Computed values

PET-OMATPES, in a cluster expansion on structures that the potential relaxed and DFT didn't gives C13 Hf11 Sc3 (R-3m, no. 166) (pair: Hf Sc) (remark: not scaled to DFT) an E_ord (MLIP-CE, scaled to DFT) of 16 meV/atom.